First-principles data

[r2SCAN] Ga2InPSb2(010) in No. 8, 6.4 Å film: surface formation energy = 0.56 J m-2